Computed values

Calculations on Se substituting for Sb (site 2 of 5) in In4Ga4As3Sb5 (space group Pmm2) (1 in 10) with r2SCAN+D3(BJ)-ATM yield a computed HOMO-LUMO gap of 0.000 eV. Calculations on As substituting for Si in RbAu3Si (space group R3) (1 in 7) with PBEsol yield a computed HOMO-LUMO gap of 0.000 eV. With PBEsol, we obtain for a neutral Sb vacancy (site 8 of 8) in In3Ga5Sb8 (space group P3m1) (48-atom cell) a computed HOMO-LUMO gap of 0.000 eV. Calculations on a neutral In interstitial in In4P3As (space group P3m1) (32-atom cell) with AM05 yield a computed HOMO-LUMO gap of 0.000 eV. Calculations on the Sn_{V} defect in cesium vanadium chloride (CsVCl6) (space group F-43m) (1 in every 4 substituted) with HSE06 (remark: doubtful: the run may have ended in a false, metastable or unconverged electronic or spin state) yield a computed HOMO-LUMO gap of 0.000 eV. Calculations on Sb substituting for Sn in HfSnS2Se2 (space group P-3m1) (1 in 4) with r2SCAN+rVV10 yield a computed HOMO-LUMO gap of 0.000 eV. With r2SCAN+rVV10, we obtain for the Ir_{Cu} defect in cubic Cu3N (1 in every 24 substituted) (remark: doubtful: the moment doesn't fit the electron count, so bands are partly filled on this k-mesh) a computed HOMO-LUMO gap of 0.000 eV. Calculations on the neutral In_{Cu} defect in copper indium antimonide (Cu4InSb) (space group F-43m) (simulation box of 24 atoms) with LDA yield a computed HOMO-LUMO gap of 0.000 eV.